DFT results

r²SCAN+rVV10 predicts that a short-circuited metal-insulator-metal stack (metal: Ta(110), insulator: wurtzite Zn0.67Mg0.33O(0001)) (8 cation planes thick, ordered alloy with zigzag chains of the rarer cation, bcc Ta strained to fit the film, single domain, at the interface that the polarization points away from) (remark: not checked against measurements; an interface reacted) has a surface density of contacts between the film's O and the electrode's Ta of 29.4 per nm², a closest O(film)···Ta(electrode) contact of 2.00 Å, a mean interfacial bond length between film O and electrode Ta of 2.14 Å, a surface density of contacts between the film's Zn and the electrode's Ta of 23.3 per nm², a closest Zn(film)···Ta(electrode) contact of 2.60 Å and a mean interfacial bond length between film Zn and electrode Ta of 3.00 Å.
r²SCAN+rVV10 gives a ferroelectric o-phase (Pca21) Hf0.5Zr0.5O2 (001) layer between two grounded Ta-terminated TaN (111) contacts (10 cation planes thick, ordered alloy, rock-salt TaN strained to fit the film, abrupt single-domain model, polarization counted from cubic fluorite, at the interface that the polarization points away from) (remark: not checked against measurements; an electrode reconstructed) a surface density of contacts between the film's O and the electrode's Ta of 22.7 per nm², a closest O(film)···Ta(electrode) contact of 2.12 Å, a mean interfacial bond length between film O and electrode Ta of 2.19 Å, a surface density of contacts between the film's Hf and the electrode's Ta of 12.6 per nm², a closest Hf(film)···Ta(electrode) contact of 2.94 Å and a mean interfacial bond length between film Hf and electrode Ta of 3.47 Å.